Simulation summary

formula	space group	system	functional	result
V3Al	Cmmm	neutral Al vacancy, 36-atom cell	PBEsol	DOS near E_F (about ±0.4 eV) 1.200 states/eV per atom
MnB	Cmcm	-	PBEsol+SOC	DOS near E_F (about ±0.4 eV) 0.622 states/eV per atom; maximum spin magnetic moment on a single atom 1.830 Bohr magnetons; maximum absolute site-resolved orbital moment m_orb 0.018 Bohr magnetons
SnSi6CGe6	Cm, #8	-	GFN1-xTB (tight binding)	DOS near E_F (about ±0.4 eV) 0.095 states/eV per atom
PtTi3C2	P6_3/mmc, #194	neutral carbon self-interstitial, 48 atoms/cell	TM	DOS near E_F (about ±0.4 eV) 0.502 states/eV per atom